CaGa2SiP2N2 [Fmm2] / HISS+SOC / calculated electronic band gap 0.8 eV
InAl3Ga3P4Sb3 [No. 8], +3% isotropic strain within the (001) plane / SevenNet-0+D3(BJ) (machine-learned potential) / volume 25 Å³/atom
NiAl2 [P21/m] / rVV10 / DOS near EF (about ±0.2 eV) 0.479 states/eV per atom
InGa3As2Sb2 [No. 160] / PBEsol / enthalpy of formation -0.1 eV/atom
BaPtZn [P63/mmc], +2% uniaxial strain along [11-20] / r2SCAN (remark: without LO-TO splitting) / highest Γ-point phonon frequency 169 cm-1
B4N2PAs [No. 156], external pressure of 6 GPa / HISS (remark: without LO-TO splitting) / highest Γ-point phonon frequency 1128 cm-1
LiVPtZn [No. 216] / revM11 / calculated electronic band gap 4.9 eV
Sc2ZrAuCu2Al3 [Amm2] / PBEsol / softest optical mode frequency at q = 0 (negative if unstable) 109.2 cm-1 / electron-phonon coupling strength λ 0.411 / conduction-electron mean free path at 300 K 3.492 nm
Zr2TiCu [P4/mmm] / r2SCAN / a 3.098 angstrom / lattice constant c 7.806 angstrom / crystallographic density Dx 6.515 g/cc / average nearest-neighbour interatomic distance 2.893 angstrom / shortest Cu nearest-neighbour distance 2.852 angstrom / longest Cu–neighbour distance in the first coordination sphere 3.098 angstrom
TaPtGa [No. 194] / PBEsol / softest optical mode frequency at q = 0 (negative if unstable) 20.86 cm-1
Li2ReBr4Cl2 [No. 2] / r2SCAN+rVV10 (remark: not the ground state) / largest normal-mode wavenumber at the simulation cell's Brillouin-zone center 312.2 cm-1 / maximum spin magnetic moment on a single atom 2.082 μ_B / energy of mixing ΔE_mix (reference states: Li2ReCl6 and Li2ReBr6, both in space group R-3) 3.801 meV per atom
AgRhF4 [No. 65] / vdW-DF3-opt1 / enthalpy of formation -1.4 eV/atom
K2CaGe2S4 [No. 12] / r2SCAN / Debye temperature (elastic) 256.4 K
CsGeSe3 [P-1] / r2SCAN / effective mass of electrons 0.54 m0
YScZnNi [No. 216] / SevenNet-l3i5 (machine-learned potential) / volume 19 Å³/atom
SrAg2Se2 [P-3m1] / BLYP / calculated electronic band gap 0.5 eV